First-principles data

compound & space group & case & theory & remark & result \\
\hline
trigonal gadolinium lanthanum oxide (GdLa₂O₃) & P-3m1 & - & r²SCAN & - & lowest q = 0 optical phonon frequency ν_opt (minus sign if imaginary) 92.76 1/cm \\
monoclinic lithium chromium bromide (LiCrBr₄) & P2/m & sheet, 1 layer & vdW-DF-C09 & - & magnetic moment per atom 0.50 μ_B/atom \\
trigonal Pt-Al compound Pt₂Al₃ & P-3m1 & zinc substitutional on aluminum (11-fold site), 1 in 27 & r²SCAN & - & density of states within about 0.4 eV of the Fermi energy 0.188 states/eV per atom \\
orthorhombic Pb₄Si₄Ge₅C₃ & Imm2 & - & LDA & doubtful: it includes the strain energy of another functional's geometry & formation enthalpy 0.53 eV atom⁻¹ \\
Zr3SnO8 & P-43m & - & Hartree-Fock & - & V/N 11.3 A^3/atom \\
hexagonal calcium silver zinc phosphide (Ca₂AgZn₂P₃) & P6₃/mmc & germanium substitutional on phosphorus (4-fold site), 1 in 18 & LDA & doubtful: it includes the strain energy of another functional's geometry & substitution energy E_sub 1.03 eV \\
rhombohedral hafnium tantalum tungsten carbide (Hf₂Ta₂WC₅) & R-3m & - & v2-sregTM & - & density of states within about 0.4 eV of the Fermi energy 0.294 states/eV per atom \\
rock-salt indium(III) phosphide & Fm-3m & silver substitutional on indium, 6.25% Ag & r²SCAN+SOC & - & density of states within about 0.4 eV of the Fermi energy 0.423 states/eV per atom \\
tetragonal Ti-Mn-Rh compound Ti₃MnRh₂ & P4/mmm & neutral titanium-on-manganese antisite defect, 24-atom cell & r²SCAN & - & density of states within about 0.4 eV of the Fermi energy 0.781 states/eV per atom \\
VSnSe4 & - & sheet & r²SCAN & - & cell parameter a 3.621 Å; b 12.75 Å; thickness between the outermost atoms 3.240 Å \\
tetragonal calcium magnesium oxide (Ca₃MgO₄) & P4/mmm & sulfur substitutional on oxygen (next to 6 Ca), 1 in 16 & r²SCAN & - & cell parameter a 3.435 Å; lattice constant c 9.356 Å; ⟨d_NN⟩ (dopant site, 6-fold coordination) 2.573 Å; relative change in volume per atom 6.861 % \\
LiTaO3 & Cmcm & F substituting for O (next to 2 Li and 1 Ta), 1 in 18 & PBEsol & - & net magnetic moment of the simulation cell (spin only) 1 μ_B; maximum atom-resolved spin moment 0.257 μ_B \\